We ran PBE0-D3(BJ)/SMD//B3LYP-D4 on Si–Si scission by HF₂⁻(aq) at Si(OH)₂-Si in a Si(100) cluster model (edge site, H-terminated Si10 cage) (3 further explicit waters, etchant at 1 mol/L, an alternative to the lowest path found, associative path) (remark: this method missed its lab check) and found that its activation free energy at 25 °C (largest rise from the reactants or any earlier minimum) is 70.0 kJ mol⁻¹. We ran rev-vdW-DF2 on the reaction MoOCl4(g) + 7/3 SiH3CH3(g) → MoSi2(s) + 1/3 SiCl3CH3(g) + CO(g) + 3 H2(g) + CH4(g) + 3 HCl(g) (remark: this method missed its lab check, putting depositions too far uphill) and found that its reaction energy from total electronic energies is 0.37 eV, its Gibbs free energy of reaction at 200 °C and 1 bar partial pressure of each gas is -2.73 eV, its Gibbs free energy of reaction at 300 °C and 1 bar partial pressure of each gas is -3.30 eV and its Gibbs free energy of reaction at 400 °C and 1 bar partial pressure of each gas is -3.87 eV. When Zn_6 on single-layer MoSe₂ (unreacted with the surface) is calculated with rev-vdW-DF2 (remark: the same calculation in r2SCAN+rVV10 missed its lab check; a larger cell may hold a lower, longer shape), the total energy difference, heaped or upright configuration minus flat-lying configuration is 0.24 eV. We ran r2SCAN+rVV10 + harmonic transition-state theory on rescaled rev-vdW-DF2 geometries and vibrations on near-surface diffusion of F deeper into Co/Si-terminated CoSi₂(110) (the most weakly bound atom of an adsorbed layer of 4.9 F atoms/nm² (4 per cell), with the others left on the surface, from its most stable site up to 2.15 Å deep to that 2.15 to 4.3 Å deep) (remark: not checked against measurements; metastable, as a structure with a displaced host atom lies over 1 eV lower) and found that its log10 k (k in s⁻¹) at 200 °C is 8.3, its log10 k (k in s⁻¹) at 300 °C is 9.2 and its log10 k (k in s⁻¹) at 400 °C is 9.8. When an O atom (bonded to 4 In; 3.18 Å from the defect) at an O vacancy (charge +2; the missing O was bonded to 3 In; nearest metals In at 2.3 Å, In at 2.5 Å, In at 3.0 Å, In at 3.6 Å and In at 3.7 Å) in amorphous In-Zn-O with In:Zn = 5:1 is calculated with DFT-r2SCAN (remark: not checked against measurements; a learned potential made the glass; includes a lasting rearrangement of the glass; without the cell's charged background, about 0.2 eV higher per unit of positive charge; with the core hole its sign may differ), the initial-state oxygen 1s core-electron binding energy minus its mean value in the film without defects is -0.17 eV and the initial-state O 1s core-level shift (CLS) from the same atom's binding energy in the pristine structure is -0.30 eV. We ran optB86b-vdW on r2SCAN geometries on vacancy-mediated migration of bismuth in Al₂Au (space group Fm3̄m) (on Al's site, paired with a vacancy of Al) (remark: not checked against measurements) and found that its impurity–vacancy binding energy (positive if attractive) is 0.66 eV. When (B, N)-codoped rock-salt MgO (1 B replacing Mg, 1 N replacing O, 16 formula units) (lowest arrangement found, stress-free, space group Cm, pseudocubic axes a ≤ b ≤ c, single domain at 0 K and fixed strain) is calculated with DFT (LDA) (remark: the same calculation in r2SCAN+rVV10 missed its lab check; r2SCAN+rVV10 misses the rise in permittivity seen in real (Be,Mg)O films), the average static permittivity ⟨ε_s⟩ is 9.81, the static dielectric constant along a is 9.57, the zero-frequency dielectric constant for E ∥ b is 9.93 and the c-axis static dielectric constant is 9.93. When In_2 on clean rutile TiO₂(110) (lowest form found, unreacted with the surface) is calculated with r2SCAN+rVV10 (remark: this method missed its lab check; depends on the slab's thickness), the energy released per atom when isolated adatoms aggregate into the cluster (positive if exothermic) is -0.18 eV, the ΔE for detaching one adatom to infinite separation on the surface is -0.35 eV and the per-atom atomisation energy of the adsorbed cluster into gas-phase atoms, leaving the clean slab is 2.54 eV.